First-principles data

With DFT-r2SCAN, we obtain for O at the 52.2° Σ75 (3 -4 0)/(2 -11 10) asymmetric GB in bcc Mo (most stable arrangement found, 5.37 solute atoms per nm²) (remark: a lower structure may exist) a closest O-Mo approach of 2.02 Å, a Bader charge averaged over the oxygen impurity atoms of -1.21 e and an average volume of Voronoi cells centered on O solute atoms of 11.8 Å^3.